Calculated properties

gaseous Hf(MeCp)2, name: bis(methylcyclopentadienyl)hafnium by G0W0@ωB97X-D3(BJ)//ωB97X-D3(BJ) (remark: not checked against measurements; a ground state's spin is unsure) => binding energy of occupied level 1 (counted from the highest, with levels of like energy grouped) 5.2 eV, binding energy of occupied level 2 (counted from the highest, with levels of like energy grouped) 5.3 eV, binding energy of occupied level 3 (counted from the highest, with levels of like energy grouped) 8.4 eV, binding energy of occupied level 4 (counted from the highest, with levels of like energy grouped) 8.6 eV, binding energy of occupied level 5 (counted from the highest, with levels of like energy grouped) 8.9 eV, binding energy of occupied level 6 (counted from the highest, with levels of like energy grouped) 9.1 eV
rupture of the silicon–carbon bond of the low-k organosilicate model compound Si(OH)$_{3}$-CH$_{3}$ by HF in an aqueous medium, 6 further explicit waters, etchant at 1 mol/L, associative path by ωB97M-V/SMD//B3LYP-D4 (remark: this method missed its lab check) => Gibbs energy barrier at 25 °C (largest rise from the reactants or any minimum reached first) 164.5 kJ/mol, log10 of the Eyring rate per bond in s⁻¹ (25 °C, 1 mol/L of etchant) -16.0, log10 of the second-order Eyring rate constant per bond in L mol⁻¹ s⁻¹ (25 °C, dilute limit) -16.0
beta-gallia, complex of substitutional Ca on the Ga site and an O vacancy defect, on the O site with 3 Ga neighbours at a mean 1.91 Å and the Ga site with 6 O neighbours at a mean 2.00 Å, net spin 1 μB at charge 0 and 0 μB at charge -1, in a metastable form at charge -1 by HISS + one-dimensional multiphonon theory with HSE06 coupling (remark: one charge is never the lowest (negative U); near or past the s-wave limit, so it only shows fast capture; such values missed their lab check badly, and real capture can be far faster) => direct multiphonon capture cross-section at 300 K (electron capture at charge 0) 3.2e-13 cm²
aqueous conversion of [Y(C2H4NO2)2(H2O)4]⁺ (dodecahedral, singlet, ligand bound by 2 amine N and 2 carboxyl O) to [Y(C2H4NO2)(C2H5NO2)(OH)(H2O)4]⁺ (square antiprismatic, singlet, ligand bound by 1 amine N and 2 carboxyl O, protonated at amine N), balanced by liquid water; ligand, in any protonation state: glycinate by LC-ωPBE-D3(BJ)/SMD//B3LYP-D4 with no outer waters (remark: not checked against measurements) => standard Gibbs energy change at 25 °C 22.5 kJ/mol